Simulation summary

r2SCAN+rVV10 run on Sn(acac)2/hydroxylated α-Al2O3(0001), bridging OH density 15.3 nm⁻², molecular adsorption, coverage 0.73 nm⁻² finished: total Bader charge summed over the adsorbate atoms, net of nuclear charge = 0.00 e, vacuum-level change caused by the adsorbate = -0.21 eV
rev-vdW-DF2 run on atomic hydrogen bound to Mo(110) in the presence of 1.7 preadsorbed Cp ligands per nm², cell cross-section 1.75 nm^2 finished: q_Bader(ads) = -0.47 e, change in work function due to adsorption = 0.04 eV, highest harmonic vibrational frequency of the adsorbate = 1150 cm^-1
r2SCAN+rVV10 run on SiH2 adsorbed on α-cristobalite SiO2(101) with 2.4 OSiMe3 and 2.4 OH per nm², coverage 0.61 per nm², intact (remark: distant slab atoms move, so it may depend on the cell's size; one of several forms of this termination; at best metastable, as a reacted form is lower in r2SCAN+rVV10) finished: total Bader charge summed over the adsorbate atoms, net of nuclear charge = 0.11 e, vacuum-level change caused by the adsorbate = 0.23 eV
rev-vdW-DF2 run on CH3NC(CH3)O adsorbate on Ru(10-15) finished: q_Bader(ads) = -0.45 e, Δφ on adsorption at 1.35 nm² per adsorbate = -0.62 eV, highest harmonic vibrational frequency of the adsorbate = 3067 cm^-1